Q: What does r²SCAN give for Ru at the Σ5 (310)[001] symmetric tilt grain boundary in fcc Cu (most stable site, one solute atom per 0.81 nm²)?
A: The shortest Ru-Cu distance from the solute is 2.62 Å, the atoms-in-molecules (AIM) charge of the Ru solute atom is -0.04 e, the m_Hirshfeld of the Ru solute is 1.20 Bohr magnetons and the Voronoi volume V_V of solute Ru is 14.3 Å^3.